{"formula": "H2FeO2", "case": "sheet, -1% biaxial strain in its plane", "xc": "MACE-MPA-0 (machine-learned potential)", "energy relative to the unstrained cell [meV/atom]": 0.923, "mean in-plane stress, positive in tension [N/m]": -0.785}
{"formula": "rhombohedral HfZr2V2N5", "sg": "No. 166", "case": "+4.5% biaxial strain in the (11-20) plane, other dimensions held", "xc": "PET-MAD-S 1.6 (machine-learned potential)", "energy relative to the unstrained cell [meV/atom]": 72.80, "mean in-plane stress, positive in tension [GPa]": 21.83}
{"formula": "orthorhombic ordered Ga0.2Al0.8As", "sg": "No. 44", "case": "+0.5% uniaxial strain along [001]", "xc": "GFN1-xTB (tight binding)", "energy relative to the unstrained cell [meV/atom]": 0.085, "uniaxial stress, positive in tension [GPa]": 0.247}
{"formula": "orthorhombic ordered Sn0.5Si0.5O2", "sg": "No. 31", "case": "+2.4% biaxial strain in the (001) plane", "xc": "DFT (PBE)", "energy relative to the unstrained cell [meV/atom]": 12.35, "mean in-plane stress, positive in tension [GPa]": 8.213}
{"formula": "orthorhombic Al2In2BiAs2Sb", "sg": "No. 25", "case": "-3% uniaxial strain along [010], other dimensions held", "xc": "DFT (LDA)", "energy relative to the unstrained cell [meV/atom]": 7.808, "uniaxial stress, positive in tension [GPa]": -2.976}
{"formula": "In2GaAs3", "sg": "Imm2", "case": "+4.5% shear strain between [001] and [100]", "xc": "DFT (PBE)", "energy relative to the unstrained cell [meV/atom]": 6.418, "shear stress [GPa]": 1.674}
{"formula": "MoTe2", "case": "isolated sheet, +1% biaxial strain in its plane", "xc": "PET-OMat-S (machine-learned potential)", "energy relative to the unstrained cell [meV/atom]": 2.380, "mean in-plane stress, positive in tension [N/m]": 1.016}
{"formula": "orthorhombic Pt4Ni2Ge2Si", "sg": "No. 38", "case": "-2% biaxial strain in the (001) plane", "xc": "PET-OMat-S (machine-learned potential)", "energy relative to the unstrained cell [meV/atom]": 8.333, "mean in-plane stress, positive in tension [GPa]": -4.587}
{"formula": "tetradymite-type Sb2SeTe2", "case": "+1.5% biaxial strain in the (0001) plane", "xc": "DFT (LDA)", "energy relative to the unstrained cell [meV/atom]": 3.297, "mean in-plane stress, positive in tension [GPa]": 1.174}
{"formula": "tetragonal MnCo4Ni3", "sg": "No. 115", "case": "+2% uniaxial strain along [001]", "xc": "MEAM (force field)", "energy relative to the unstrained cell [meV/atom]": 2.149, "uniaxial stress, positive in tension [GPa]": 3.107}
{"formula": "Ta5NbC6", "sg": "Pmmm", "case": "-0.75% biaxial strain in the (001) plane", "xc": "PET-MAD-S 1.6 (machine-learned potential)", "energy relative to the unstrained cell [meV/atom]": 1.776, "mean in-plane stress, positive in tension [GPa]": -3.489}
{"formula": "rhombohedral PdAu2In3", "sg": "No. 160", "case": "+1.5% biaxial strain in the (0001) plane", "xc": "DFT (PBE)", "remark": "doubtful", "energy relative to the unstrained cell [meV/atom]": 2.672}
{"formula": "tetragonal ordered InSb0.25As0.5P0.25", "sg": "No. 111", "case": "-3% biaxial strain in the (110) plane, other dimensions held", "xc": "SevenNet-0 (machine-learned potential)", "energy relative to the unstrained cell [meV/atom]": 17.68, "mean in-plane stress, positive in tension [GPa]": -3.338}
{"formula": "tetragonal Ag4FCl3", "sg": "No. 123", "case": "-1% biaxial strain in the (110) plane", "xc": "SevenNet-0 (machine-learned potential)", "energy relative to the unstrained cell [meV/atom]": 0.236, "mean in-plane stress, positive in tension [GPa]": -0.188}
{"formula": "Mg2InAl3O8", "sg": "R-3m", "case": "-4.5% biaxial strain in the (10-10) plane", "xc": "DFT (PBEsol)", "energy relative to the unstrained cell [meV/atom]": 48.13, "mean in-plane stress, positive in tension [GPa]": -16.78}
{"formula": "defect chalcopyrite CdGa2Se4", "sg": "I-4", "case": "+4.5% biaxial strain in the (001) plane, other dimensions held", "xc": "PET-OMAD-S (machine-learned potential)", "energy relative to the unstrained cell [meV/atom]": 21.51, "mean in-plane stress, positive in tension [GPa]": 2.777}
{"formula": "SnBiSbTe4", "case": "sheet, +3% uniaxial strain in its plane, at right angles to a shortest lattice vector", "xc": "PET-OMat-S (machine-learned potential)", "energy relative to the unstrained cell [meV/atom]": 3.748, "uniaxial stress, positive in tension [N/m]": 1.633}
{"formula": "hexagonal NbSSe", "sg": "No. 187", "case": "-3% uniaxial strain along [0001]", "xc": "DFT (LDA)", "energy relative to the unstrained cell [meV/atom]": 4.520, "uniaxial stress, positive in tension [GPa]": -2.681}
{"formula": "WMoS3Se", "sg": "P3m1", "case": "-2.25% biaxial strain in the (0001) plane", "xc": "PBE+D3(BJ)", "energy relative to the unstrained cell [meV/atom]": 16.99, "mean in-plane stress, positive in tension [GPa]": -6.780}
{"formula": "FeSi-type RuSi", "sg": "No. 198", "case": "+0.75% biaxial strain in the (110) plane", "xc": "DFT (PBE)", "energy relative to the unstrained cell [meV/atom]": 1.835, "mean in-plane stress, positive in tension [GPa]": 2.921}
{"formula": "KNbO2S", "sg": "P4mm", "case": "+3% biaxial strain in the (001) plane", "xc": "DFT (PBE)", "energy relative to the unstrained cell [meV/atom]": 18.51, "mean in-plane stress, positive in tension [GPa]": 5.231}
{"formula": "HfW2Mo3N6", "sg": "P-3m1", "case": "+2.25% biaxial strain in the (11-20) plane, other dimensions held", "xc": "PET-OMAD-S (machine-learned potential)", "energy relative to the unstrained cell [meV/atom]": 25.11, "mean in-plane stress, positive in tension [GPa]": 16.68}
{"formula": "monoclinic Y3ScSi6N8O6", "sg": "No. 8", "case": "+1% uniaxial strain along [100], other dimensions held", "xc": "SevenNet-0 (machine-learned potential)", "energy relative to the unstrained cell [meV/atom]": 1.005, "uniaxial stress, positive in tension [GPa]": 2.689}
{"formula": "2H-SiC", "case": "+1.5% biaxial strain in the (10-10) plane", "xc": "DFT (PBEsol)", "energy relative to the unstrained cell [meV/atom]": 7.768, "mean in-plane stress, positive in tension [GPa]": 7.889}